Task: estimate the DFT (LDA) result for RbNaMg2As2 (P4mm, no. 99).
Answer: conduction-band effective mass 0.12 m₀

Q: What does DFT (PBEsol) give for Be2SbN3 (Cmc2_1, no. 36)?
A: The conduction-band effective mass is 0.28 m₀.

Task: estimate the DFT (LDA) result for As2S5 (Fdd2, no. 43).
Answer: conduction-band effective mass 0.63 m₀

Task: estimate the hybrid DFT (HSE06) result for LiZn2GaS4 (I-42m, no. 121).
Answer: conduction-band effective mass 0.24 m₀

Q: What does r2SCAN+D3(BJ) give for CdZn3Te2S2 (Amm2, no. 38)?
A: The conduction-band effective mass is 0.15 m₀.

Q: What does DFT (r2SCAN) give for Li4ZrS4 (I-42m, no. 121)?
A: The conduction-band effective mass is 0.77 m₀.

Task: estimate the DFT (r2SCAN) result for Sc2Te3 (R-3c, no. 167) (remark: doubtful).
Answer: conduction-band effective mass 0.75 m₀

Q: What does AM05 give for Rb2CdO2 (Ibam)?
A: The conduction-band effective mass is 0.34 m₀.

Q: What does r2SCAN+D3(BJ)+SOC give for RbZnAlBr6 (P312, no. 149)?
A: The conduction-band effective mass is 0.39 m₀.

Task: estimate the HISS+SOC result for ZnGa2Se3S (Cm).
Answer: conduction-band effective mass 0.18 m₀

Task: estimate the LAK result for AgBS2 (I-42d).
Answer: conduction-band effective mass 0.41 m₀

Task: estimate the MS0 result for MgSiO3 (R32).
Answer: conduction-band effective mass 0.38 m₀

Task: estimate the MS-PBEl result for CsRbKIrBr6 (F-43m, no. 216).
Answer: conduction-band effective mass 0.70 m₀

Q: What does DFT (r2SCAN) give for NaGaSTe (Cc)?
A: The conduction-band effective mass is 0.28 m₀.

Task: estimate the DFT (PBEsol) result for Cu2CaSnSe3S (Cm, no. 8).
Answer: conduction-band effective mass 0.11 m₀

Q: What does PBEsol+U give for HfV2WO10 (P4, no. 75) (remark: doubtful)?
A: The conduction-band effective mass is 1.09 m₀.

Task: estimate the DFT (r2SCAN) result for HfZrPt2S8 (C2/m, no. 12) (remark: doubtful).
Answer: conduction-band effective mass 0.58 m₀

Task: estimate the GAM result for Ga6NP4As (R3, no. 146).
Answer: conduction-band effective mass 0.09 m₀

Task: estimate the AK13 result for MgHfF6 (C2/m, no. 12) (remark: doubtful).
Answer: conduction-band effective mass 8.09 m₀

Q: What does MS1 give for Fr2KYBr6 (Fm-3m, no. 225) (remark: doubtful)?
A: The conduction-band effective mass is 0.86 m₀.

Task: estimate the mBJ result for MgCdGe2As4 (I-4, no. 82).
Answer: conduction-band effective mass 0.10 m₀

Task: estimate the DFT (r2SCAN) result for Lu2AlGaW2O12 (P-3).
Answer: conduction-band effective mass 1.24 m₀

Task: estimate the WC result for Mg4Hg2Se2TeS3 (C2, no. 5).
Answer: conduction-band effective mass 0.14 m₀

Q: What does DFT (r2SCAN) give for K2CaSnGeS4 (Cm)?
A: The conduction-band effective mass is 0.45 m₀.